Computed values

NO adsorbed on bare α-Al2O3(0001), coverage 0.73 per nm², intact; r2SCAN+rVV10; slab deformation energy: 0.11 eV; adsorbate deformation energy: 0.00 eV; E_int between the deformed adsorbate and surface: -0.77 eV; ΔE_c,nl on adsorption (nonlocal dispersion term): -0.11 eV; change in zero-point energy upon adsorption: 0.05 eV; ω_max of the adsorbate (harmonic): 1928 1/cm
Pca2_1 Hf0.5Zr0.5O2:Ge with 3.12% Ge on the cation sublattice and 3.12% uncompensated O vacancies on the O sublattice, fully relaxed Zr16Hf15GeO62 supercell, one special quasi-random structure; HSE06 (remark: not checked against measurements); unit-cell parameter a: 5.265 Å; lattice constant b: 5.041 Å; c lattice parameter: 5.084 Å
gas-phase reaction Ru(MeCp)2 → Ru(MeCp) + MeCp; r2SCAN+rVV10//PBE0-D3(BJ) (remark: not checked against measurements); reaction enthalpy Δ_rH at T = 298 K: 570.6 kJ/mol
amorphous indium gallium zinc oxide with an atomic ratio of In:Ga:Zn = 2:1:1, In atom (neighbours O at 2.05, 2.13, 2.19, 2.24 and 2.36 Å; H at 1.91 Å; nearest metal Ga at 3.06 Å; 1.91 Å from the defect) at an O vacancy holding two H (charge 0; as two H on metals; the missing O was bonded to 3 In and 1 Zn; nearest metals In at 2.0 Å, In at 2.2 Å, In at 2.3 Å, Zn at 3.1 Å and Ga at 3.6 Å); LAK ΔSCF on r2SCAN geometries (remark: not checked against measurements; a learned potential made the glass); In 3d binding energy relative to the average for indium in the defect-free film: 0.21 eV
gas-phase reaction Sb(CF3)2⁻ → Sb(CF3)⁻ + CF3; ωB97M-V//ωB97X-D3(BJ) (remark: not checked against measurements); reaction energy for dissociation at 0 K: 2.85 eV
amorphous InGaZnO4, O atom (bonded to 1 In and 2 Ga; 2.80 Å from the defect) at an O vacancy (charge +2; the missing O was bonded to 2 In and 1 Ga; nearest metals Ga at 2.1 Å, In at 2.5 Å, In at 2.5 Å, Ga at 2.6 Å and Ga at 3.3 Å); r2SCAN (remark: not checked against measurements; a learned potential made the glass; without the cell's charged background, about 0.2 eV higher per unit of positive charge; with the core hole its sign may differ); O 1s XPS binding energy shift (initial-state approximation) referenced to the mean of all O sites in the defect-free film: 0.62 eV; initial-state O 1s core-level shift (CLS) from the same atom's binding energy in the pristine structure: 0.38 eV
Cu3Al (Pmmn), interstitial Cu, with the a axis shorter than b; r2SCAN (remark: not checked against measurements); effective energy of formation of the defect at 300 °C, stoichiometric crystal: 3.24 eV
gas-phase dissociation Te(SiMe3)Cl → Te(SiMe3) + Cl; PBE0-D3(BJ)//ωB97X-D3(BJ) (remark: not checked against measurements); BDE at 0 K: 2.63 eV
gas-phase dissociative ionization e⁻ + GaMe2(nBu) → GaMe2 + nBu⁺ (rearranged) + 2 e⁻; ωB97M-V//ωB97X-D3(BJ) (remark: not checked against measurements); reaction threshold energy from thermochemistry at 0 K: 10.02 eV
cyclo[CH(SiH2)CHCHCHCH]* -> (Cp)* + SiH2* on Si-terminated CoSi2(111); optB88-vdW//rev-vdW-DF2 (remark: the same calculation in rev-vdW-DF2 missed its lab check); reaction barrier measured from the adsorbed reactant: 0.32 eV
polar orthorhombic (Pca21) ZrO2 with Gd on 6.25% of the cation sites and compensating vacancies on 1.56% of the O sites, fully relaxed Zr30Gd2O63 supercell, one special quasi-random structure; HSE06 (remark: not checked against measurements; 4f levels left out); theoretical band gap (counting any defect levels): 5.13 eV
amorphous Si3N4 surface with 4.3 NH2 nm⁻² and 4.3 NH nm⁻², reaction N-H* + MoCl5 → N-MoCl4* + HCl at a full inhibitor layer of butylamine (bound by BuNH2 → C4H11N*; 1.7 per nm²), less one molecule per cell,, in-plane cell area 1.16 nm², pressure of the gas 10 Pa; transition-state theory on optB88-vdW//r2SCAN+rVV10 (remark: not checked against measurements; its edge-sharing tetrahedra may be unusually reactive; one patch of a glass that a learned potential made; the separated products may be too high; the slab has a lower form; with estimated vibrations); E_A (Arrhenius) for volatile product desorption at 400 °C: 0.80 eV; log10[k_des(product) (s⁻¹)] at 400 °C: 10.1
unmodified molybdenum (110), ordered monolayer of the phosphonic acid C8H19O3P (R-PO(OH)2 → RPO3* + H2, R = octyl), packing density 4.09 molecules/nm², 2 per supercell; rev-vdW-DF2 (remark: not checked against measurements); ΔE_rxn per molecule (vs uncoated surface + gas, negative if favourable): -3.84 eV; ΔE_rxn per unit area (vs uncoated surface + gas, negative if exothermic): -15.7 eV/nm²; bare-substrate work function: 4.84 eV
thermal ALD of Al3Sc on Al/Sc-terminated Al3Sc(111) from Sc(N(CH3)2)3, then Al(CH3)2Cl, then H2, doses: 10 Pa for 2 s then 100 Pa for 10 s then 100 Pa for 10 s, with 5 s purges; a mean-field microkinetic model on RPBE//rev-vdW-DF2 (worse than guessing on published processes) (remark: this model missed its lab check; growth from the precursor alone may be false; the model has no sink for the precursor's carbon, so any that stays limits growth; saturation is unsure, as dense layers rebuild the surface; the cycles deposit an excess of the co-reactant's metal, with solid C favoured; the co-reactant alone keeps depositing its own metal; the precursor alone deposits more if its residues can form a compound); net Al gain per ALD cycle at a substrate temperature of 300 °C: 1.5 atoms/nm²; net Sc gain per ALD cycle at a substrate temperature of 300 °C: 0.00 atoms/nm²; net Al gain per ALD cycle at a substrate temperature of 400 °C: 84 atoms/nm²; net Sc gain per ALD cycle at a substrate temperature of 400 °C: 0.00 atoms/nm²
isolated Mn adatom on Ni(111); transition-state theory on RPBE (remark: the same calculation in r2SCAN+rVV10 missed its lab check on barriers; only a scale, as the barrier is under 3 kT); rate constant k_hop(25 °C) per path, easiest direction: 1.8e+11 s⁻¹; rate constant k_hop(100 °C) per path, easiest direction: 2.8e+11 s⁻¹; rate constant k_hop(250 °C) per path, easiest direction: 4.7e+11 s⁻¹; rate constant k_hop(400 °C) per path, easiest direction: 6.4e+11 s⁻¹
gaseous HNsBu2, name: di-sec-butylamine; ωB97M-V//ωB97X-D3(BJ); vertical IE: 8.28 eV; adiabatic IP: 7.61 eV
the reaction CH3Br* → CH3* + Br* on Si-terminated hexagonal MoSi2(10-11); harmonic transition-state theory on rev-vdW-DF2 (remark: this method missed its lab check on barriers; the surface itself rearranges); log10 of the reverse reaction rate per site in s⁻¹ at unit coverages and 300 °C: -9.4
gaseous PbOF⁺, singlet, cation of: fluorooxolead; r2SCAN-D4//ωB97X-D3(BJ) (remark: a ground state's spin is unsure); ΔE_elec(triplet − singlet): 0.08 eV
reaction Mo(Cp)* + H* → Mo* + CpH* on Si-terminated Mo3Si(110); rev-vdW-DF2 (remark: this method missed its lab check; a lower minimum lies just before the saddle; only an estimate, as no saddle converged); activation energy relative to the separately adsorbed reactants: 2.78 eV
4H-silicon carbide, complex formed by a substitutional F impurity at the C site and a substitutional N impurity at the C site, 4H polytype, 0 charge state, C1 symmetry; RPBE at r2SCAN's lattice; d_min(F–Si) at the defect: 1.659 Å; interatomic distance d_N–Si from the defect N, averaged over 3 adjacent Si atoms: 1.776 Å
interstitial-type H defect near the boundary of non-crystalline HfO2 on non-crystalline Al2O3, host a-HfO2, depth from interface 2: 4.5 Å, bonded neighbors: 1 O at q = +1, 2 Hf at q = -1; HISS (remark: one site in one model; the H stays a proton, with its electrons on the stack's own atoms; not converged with the cell's size; the same calculation in HSE06 missed its lab check); effective electron correlation energy, U_eff, of the defect in charge state 0: -2.81 eV
aqueous [Sn(OH)3]⁻, trigonal pyramidal, singlet; ωB97M-V/SMD//B3LYP-D4 with 12 explicit outer waters; mean total intrinsic atomic orbital (IAO) charge of the outer-shell waters: -0.45 e
Ir(111) (clean surface), C atom (in C5H5Co; bonded to H, 2 C and Co; one of 5 alike) of reacted CoCp(CO)2 (split into C5H5Co (on Ir) and 2 × CO (on Ir)), adsorption density 0.98 nm⁻²; PBEsol ΔSCF on r2SCAN+rVV10 geometries (remark: not checked against measurements; other products may be lower); core-level C 1s binding-energy shift (relative to C bonded to H, 2 C and Co in gaseous CoCp(CO)2, after adding the adsorbate-free surface's work function): -1.34 eV
Si(111) surface with each topmost Si atom bonded to one H atom, etch step (*Si)3SiCl + H2O(g) → (*Si)2SiCl(OH) + *SiH (H2O breaking the Si-Si back bond), in-plane cell area of 1.15 nm²; transition-state theory on HSE06-D3(BJ)//r2SCAN+rVV10 (remark: r2SCAN+rVV10 missed its lab check on barriers); log10 reaction rate (s⁻¹ per free site, from gas, 1 Torr, 25 °C): -29.7; log10 reaction rate (s⁻¹ per free site, from gas, 1 Torr, 250 °C): -16.0; log10 reaction rate (s⁻¹ per free site, from gas, 1 Torr, 600 °C): -8.5; log₁₀[k(25 °C)/s⁻¹] for reaction from the adsorbed complex: -23.5